Simulation summary

HSE06 with spin-orbit coupling where it matters, over all directions run on AlSb3O6 in Cmc21, orthorhombic finished: CBM effective mass = 1.30 m₀
r2SCAN meta-GGA run on Ag2ZnSiO4 in Pc, monoclinic finished: CBM effective mass = 0.35 m₀
r2SCAN+rVV10 run on CuAl3P2Se2 in P-4m2, tetragonal finished: CBM effective mass = 0.45 m₀
r2SCAN+rVV10 run on lead magnesium cadmium oxide PbMgCdO4 in Imma, orthorhombic finished: CBM effective mass = 0.23 m₀
r2SCAN, over all directions run on chalcopyrite BeSnAs2 in I-42d finished: CBM effective mass = 0.32 m₀
HSE06 with spin-orbit coupling where it matters, over all directions run on Ca2BiO2(AsO4) in Cmc21 finished: CBM effective mass = 1.04 m₀
r2SCAN+rVV10, without spin-orbit coupling, over all directions run on zinc selenide ZnSe finished: CBM effective mass = 0.13 m₀ [experiment: electron mass 0.16 m_e (cubic)]
r2SCAN, without spin-orbit coupling, over all directions run on hexagonal delafossite CuScO2 finished: CBM effective mass = 1.16 m₀
HSE06 with spin-orbit coupling where it matters, over all directions run on scandium vanadium oxide ScVO4 in Cmcm, orthorhombic finished: CBM effective mass = 1.11 m₀
r2SCAN+rVV10, without spin-orbit coupling, over all directions run on CdAlSbTe in R3m, rhombohedral finished: CBM effective mass = 0.11 m₀
HSE06 with spin-orbit coupling where it matters, over all directions run on Sr2PbO4 in Pbam finished: CBM effective mass = 0.40 m₀
r2SCAN+rVV10 run on Na2Cd(SO4)2 in C2/c, monoclinic finished: CBM effective mass = 0.57 m₀
r2SCAN+rVV10 run on Mg2GaPN4 in Pc finished: CBM effective mass = 0.35 m₀
HSE06 with spin-orbit coupling where it matters, over all directions run on ZnGa2GeN4 in I-42m, tetragonal finished: CBM effective mass = 0.21 m₀
HSE06 with spin-orbit coupling where it matters, over all directions run on Ag3NSeO3 in R3c, rhombohedral finished: CBM effective mass = 0.46 m₀
r2SCAN, without spin-orbit coupling, over all directions run on BaSiN2 in Cmce finished: CBM effective mass = 0.98 m₀